First-principles data

[the Bethe-Salpeter equation (on r2SCAN's bands)] Ca2OBr2 [P2_1/c], gap: G0W0: Bethe-Salpeter binding energy E_b of the first singlet exciton = 0.791 eV, E(first non-dark singlet) − E(S_1) = 10 meV
[r2SCAN+rVV10] Cs2CdTe2 [Ibam]: magnetic moment per atom = 0.00 μ_B/atom
[DFT-HSE06] OsTc5N3 [R3m]: calculated VBM–CBM gap = 0.00 eV
[DFT-r2SCAN] AuGe [Cmcm]: rms electron velocity at the Fermi level = 9.61 10⁵ m/s, Drude plasma frequency for E ∥ a = 7.11 eV, Drude plasma frequency for E ∥ b = 6.42 eV, c-axis plasma frequency = 5.73 eV
[phonons at Γ and the response to a field (r2SCAN)] CsGaP2 [P2_12_12_1]: AMSET input static dielectric constant ε_0 = 9.4, effective polar-optical-phonon (POP) energy = 18 meV
[Boltzmann equation in PET-MAD, on a structure that the potential relaxed and DFT didn't] Li2BeSiS4 [P-42c], temperature: 300: relative weight of the Wigner coherence term in κ_lat at 300 K (BTE with an ML interatomic potential) = 1.43 %, 4ph share of the total scattering rate of heat-carrying phonons at 300 K (phonon BTE with an ML potential) = 7.4 %, mean free path above which phonons carry half of the heat at 300 K (Boltzmann transport, machine-learned potential) = 86.9 nm, κ_ph(300 K) along a from Boltzmann transport with a machine-learned force field = 16.23 W m⁻¹ K⁻¹, lattice thermal conductivity along the b axis at 300 K from the Boltzmann transport equation with a machine-learning potential = 16.23 W m⁻¹ K⁻¹, κ_L along c at 300 K (MLIP-BTE) = 16.28 W m⁻¹ K⁻¹
[DFT-PBEsol] TaWB [Ima2]: magnetic moment per atom = 0.00 μ_B/atom
[the bands' velocities (r2SCAN, with PBEsol's spin-orbit correction)] Nb3Re4Al2 [I4/mmm], spin-orbit: if heavy: ħω_p (r²SCAN) = 3.33 eV
[DFT-r2SCAN] PdH [Pbam], (201) face: electron work function = 5.24 eV
[DFT-r2SCAN] ZrNF [P2_1/m]: volume = 12.8 Å^3/atom
[DFT-r2SCAN] Ta3B2 [Cmmm]: density ρ = 14.79 g/cm^3, cohesive energy = 7.96 eV/atom, density of states at the Fermi energy = 0.284 per eV per atom [experimental value: Ta3B2 (P4/mbm): density = 15 g/cm³ (X-ray)]
[DFT-r2SCAN] CoBe8Ga [R3m]: magnetic moment per atom = 0.00 μ_B/atom
[phonons alone in r2SCAN, at 300 K] Ca2ReC2 [Pnma]: electron λ_mfp (300 K, r2SCAN) = 12.1 nm
[r2SCAN+D4] W2Mo2P3Te2 [R3m]: incompressibility = 81 GPa
[DFT-HSE06] ZnBeS2 [I-42d], temperature: 300: largest principal value of the lattice thermal conductivity tensor at 300 K (HSE06, phonon BTE) = 21.32 W m⁻¹ K⁻¹, isotopically pure mean κ_L at 300 K (HSE06, BTE) = 22.25 W m⁻¹ K⁻¹, four-phonon scattering fraction for heat-carrying phonons at 300 K (BTE, HSE06) = 7.0 %, cutoff MFP giving half of the total lattice thermal conductivity at 300 K by the BTE with the HSE06 hybrid functional = 246.4 nm, κ_lat (a axis, 300 K, HSE06 BTE) = 21.32 W m⁻¹ K⁻¹, κ_ph,b (300 K, HSE06 BTE) = 21.32 W m⁻¹ K⁻¹
[r2SCAN+rVV10] LaAcO2Te [P3m1]: shear modulus = 44 GPa, Young's modulus of elasticity = 114 GPa
[DFT-r2SCAN] Fe2Ga [P-3m1]: incompressibility = 159 GPa
[r2SCAN+rVV10] Mg3HgSe4 [P-43m], (110) face: surface energy σ = 0.55 J m-2
[r2SCAN+rVV10] TlGeTe2 [Pbam], (201) surface (remark: perhaps lowered by a distortion): surface energy σ = 0.29 J m-2
[DFT-r2SCAN] LiCu2Sn [P6_3/mmc]: volume = 15.0 Å^3/atom
[r2SCANh] BaCu6O4 [P2_1/c]: calculated VBM–CBM gap = 2.25 eV
[r2SCAN+rVV10] AlBPN [R3m]: shear modulus = 128 GPa, Young's modulus of elasticity = 310 GPa
[DFT-r2SCAN] MgSeO4 [Cmcm]: highest hole effective mass in any crystal direction = 9.32 m_e, splitting between the top two valence bands at the VBM = 0.70 eV, smallest energy separation to the next band among states near the valence band maximum = 0.17 eV, absolute VBM offset between spin channels = 0.00 eV
[DFT-r2SCAN] Rh2Ir [Cmcm]: incompressibility = 314 GPa
[r2SCAN+DMFT at 600 K with no U on the anions, paramagnetic, from the conductivity under 0.5 eV] SrYTi2O6 [Pmn21], double counting: following, bands: r2scan, kelvin: 600, wavelength: 5000: DMFT plasma energy from the partial conductivity sum rule with a cutoff of 0.5 eV = 2.21 eV
[DFT-r2SCAN] HfZrAl5Si [Imm2], (101) surface: surface energy σ = 1.57 J m-2
[the Boltzmann equation for a metal (on r2SCAN's electron-phonon coupling, with PBEsol's spin-orbit correction)] WMoB4 [Pmmn], spin-orbit: if heavy: resistivity due to phonon scattering at 300 K, calculated with the r2SCAN functional and any correction for spin-orbit interaction = 14.72 μΩ·cm, electrical resistivity due to phonon scattering at 300 K in the direction of highest conductivity (r²SCAN plus any spin-orbit coupling correction) = 8.21 μΩ·cm, maximum-to-minimum directional resistivity ratio from r2SCAN with any spin-orbit coupling correction = 3.11, electron MFP at 300 K (r²SCAN, incl. SOC correction if any) = 24.1 nm, electron transport relaxation time τ_tr at 300 K (Drude model, r2SCAN, incl. any SOC correction) = 41.9 fs, line resistivity at 8 nm linewidth and 300 K (square cross-section, r2SCAN with any spin-orbit coupling correction) = 22.4 μΩ·cm
[DFT-PBEsol] Mg3GaN [Pm-3m]: electron-phonon resistivity at 300 K along the direction of highest conductivity = 14.68 μΩ·cm, maximum-to-minimum directional resistivity ratio = 1.00, resistivity due to phonon scattering at 77 K, calculated with Ziman's formula = 1.85 μΩ·cm, temperature coefficient of resistivity (TCR) due to electron-phonon scattering at 300 K = 0.393 % per K, electron mean free time in the Drude model at 300 K = 14.2 fs, Drude plasma frequency ω_p from PBEsol = 4.84 eV
[DFT-HSE06] Be2Nb2O7 [C2/c]: calculated E_g^dir = 3.31 eV, calculated E_g^SOC = 3.17 eV, density ρ = 4.78 g/cm^3, energy relative to competing phases = 148 meV per atom
[DFT-r2SCAN] Na2CoF4 [Pbam], (010) face: surface energy σ = 0.61 J m-2
[r2SCAN+rVV10 with independent particles and HSE06's gap, where absorption reaches 1 per μm] GaAsHI [P3m1]: E(α = 1 μm⁻¹) = 1.11 eV
[DFT-r2SCAN] YbTa2O6 [Pnma]: formation energy from the elements = -3.29 eV/atom